Formula	Space group	Method	Result
Fe3Mn	Imm2, No. 44	r2SCAN	Mn 3d electron count per atom (filled states) 5.7; occupied Mn 3d band center relative to the Fermi level -2.41 eV; Fe 3d electron count per atom (filled states) 6.7; occupied Fe 3d band center relative to the Fermi level -2.68 eV
Cl6CuKMn	C2, No. 5	r2SCAN+U+rVV10	K 3p electron count per atom (filled states) 6.0; occupied K 3p band centre relative to the VBM -11.55 eV; Cu 3d electron count per atom (filled states) 9.3; occupied Cu 3d band centre relative to the VBM -3.33 eV; Mn 3d electron count per atom (filled states) 5.1; occupied Mn 3d band centre relative to the VBM -3.52 eV
Pd7Pt3	C2/m, No. 12	r2SCAN	Pd 4d electron count per atom (filled states) 9.2; occupied Pd 4d band center relative to the Fermi level -2.72 eV; Pt 5d electron count per atom (filled states) 8.9; occupied Pt 5d band center relative to the Fermi level -3.04 eV
AuBe5	F-43m	r2SCAN	Au 5d electron count per atom (filled states) 9.3; occupied Au 5d band center relative to the Fermi level -7.05 eV
BaNiS3Ti	Cmcm, No. 63	r2SCAN	S 3p electron count per atom (filled states) 4.9; occupied S 3p band center relative to the Fermi level -4.40 eV
ScMn4Si2	Cmmm	r2SCAN	Sc 3d electron count per atom (filled states) 1.9; occupied Sc 3d band center relative to the Fermi level -2.31 eV; Mn 3d electron count per atom (filled states) 5.7; occupied Mn 3d band center relative to the Fermi level -2.87 eV; Si 3p electron count per atom (filled states) 3.3; occupied Si 3p band center relative to the Fermi level -3.77 eV
AlCaZn	R-3m, No. 166	r2SCAN	Zn 3d electron count per atom (filled states) 10; occupied Zn 3d band center relative to the Fermi level -7.40 eV; Al 3p electron count per atom (filled states) 2.9; occupied Al 3p band center relative to the Fermi level -2.67 eV
VRh2Ir	Cmcm	r2SCAN	V 3d electron count per atom (filled states) 3.8; occupied V 3d band center relative to the Fermi level -2.33 eV; Rh 4d electron count per atom (filled states) 8.2; occupied Rh 4d band center relative to the Fermi level -3.35 eV; Ir 5d electron count per atom (filled states) 7.8; occupied Ir 5d band center relative to the Fermi level -3.62 eV
C10H6Br2O	P212121, No. 19	r2SCAN+rVV10	Br 4p electron count per atom (filled states) 5.0; occupied Br 4p band centre relative to the VBM -2.94 eV
C29H35NO6	P1, No. 1	r2SCAN+rVV10	C 2p electron count per atom (filled states) 2.8; occupied C 2p band centre relative to the VBM -4.83 eV; H 1s electron count per atom (filled states) 0.7; occupied H 1s band centre relative to the VBM -5.17 eV; O 2p electron count per atom (filled states) 4.4; occupied O 2p band centre relative to the VBM -4.10 eV
distrontium silicide	P63/mmc, No. 194	r2SCAN	Si 3p electron count per atom (filled states) 4.3; occupied Si 3p band center relative to the Fermi level -1.53 eV
Au4GaGe	P4/mmm, No. 123	r2SCAN	Au 5d electron count per atom (filled states) 9.6; occupied Au 5d band center relative to the Fermi level -4.75 eV; Ga 4s electron count per atom (filled states) 1.3; occupied Ga 4s band center relative to the Fermi level -7.38 eV; Ga 4p electron count per atom (filled states) 2.5; occupied Ga 4p band center relative to the Fermi level -4.04 eV
AgAlS4Sb	Imma, No. 74	r2SCAN	Ag 4d electron count per atom (filled states) 9.8; occupied Ag 4d band center relative to the Fermi level -3.61 eV; Al 3p electron count per atom (filled states) 1.7; Sb 5s electron count per atom (filled states) 1.7; occupied Sb 5s band center relative to the Fermi level -9.11 eV; Sb 5p electron count per atom (filled states) 2.3
G-phase Co16Si7Zr6	-	r2SCAN	Zr 4d electron count per atom (filled states) 3.1; occupied Zr 4d band center relative to the Fermi level -2.36 eV; Co 3d electron count per atom (filled states) 7.9; occupied Co 3d band center relative to the Fermi level -2.13 eV; Si 3p electron count per atom (filled states) 3.2; occupied Si 3p band center relative to the Fermi level -4.17 eV
BaPdSr3	Cmmm, No. 65	r2SCAN+rVV10	Ba 5p electron count per atom (filled states) 6.0; occupied Ba 5p band center relative to the Fermi level -14.51 eV; Pd 4d electron count per atom (filled states) 9.7; occupied Pd 4d band center relative to the Fermi level -3.04 eV
As3Ga4N	P-43m, No. 215	r2SCAN	As 4p electron count per atom (filled states) 3.6; occupied As 4p band center relative to the Fermi level -2.93 eV; N 2p electron count per atom (filled states) 4.1; occupied N 2p band center relative to the Fermi level -4.18 eV
Sc3Zn2Ga	P-3m1	r2SCAN	Sc 3d electron count per atom (filled states) 2.1; occupied Sc 3d band center relative to the Fermi level -1.67 eV; Zn 3d electron count per atom (filled states) 9.9; occupied Zn 3d band center relative to the Fermi level -7.32 eV; Ga 4s electron count per atom (filled states) 1.3; occupied Ga 4s band center relative to the Fermi level -6.61 eV
AcCe2K3Se6	C2/m, No. 12	r2SCAN+rVV10	Ac 5f electron count per atom (filled states) 0.4; occupied Ac 5f band centre relative to the VBM -2.29 eV; Se 4p electron count per atom (filled states) 4.8; occupied Se 4p band centre relative to the VBM -2.53 eV
Ca3PdAg2	P4/mmm	r2SCAN	Pd 4d electron count per atom (filled states) 9.7; occupied Pd 4d band center relative to the Fermi level -2.81 eV; Ag 4d electron count per atom (filled states) 9.9; occupied Ag 4d band center relative to the Fermi level -5.10 eV
IrNbRhW	I-4m2, No. 119	r2SCAN	Nb 4d electron count per atom (filled states) 4.2; occupied Nb 4d band center relative to the Fermi level -2.80 eV; W 5d electron count per atom (filled states) 4.8; occupied W 5d band center relative to the Fermi level -2.80 eV; Rh 4d electron count per atom (filled states) 8.2; occupied Rh 4d band center relative to the Fermi level -3.09 eV
BiO6PaRb2	Fm-3m, No. 225	r2SCAN	Rb 4p electron count per atom (filled states) 5.9; occupied Rb 4p band centre relative to the VBM -8.39 eV; Bi 6s electron count per atom (filled states) 1.1; occupied Bi 6s band centre relative to the VBM -8.34 eV; Bi 6p electron count per atom (filled states) 1.1; occupied Bi 6p band centre relative to the VBM -3.62 eV
La3Ga2Si	Pnma	r2SCAN	Ga 4p electron count per atom (filled states) 2.2; occupied Ga 4p band center relative to the Fermi level -1.59 eV; Si 3p electron count per atom (filled states) 2.8; occupied Si 3p band center relative to the Fermi level -2.71 eV
FeGa3Sc	Pm-3m, No. 221	r2SCAN	Sc 3d electron count per atom (filled states) 2.1; occupied Sc 3d band center relative to the Fermi level -2.32 eV; Fe 3d electron count per atom (filled states) 6.9; occupied Fe 3d band center relative to the Fermi level -2.22 eV; Ga 4s electron count per atom (filled states) 1.1; occupied Ga 4s band center relative to the Fermi level -6.91 eV
SnTi2	Pnma, No. 62	r2SCAN	Ti 3d electron count per atom (filled states) 3.0; occupied Ti 3d band center relative to the Fermi level -1.34 eV; Sn 5s electron count per atom (filled states) 1.4; occupied Sn 5s band center relative to the Fermi level -8.11 eV; Sn 5p electron count per atom (filled states) 3.2; occupied Sn 5p band center relative to the Fermi level -3.04 eV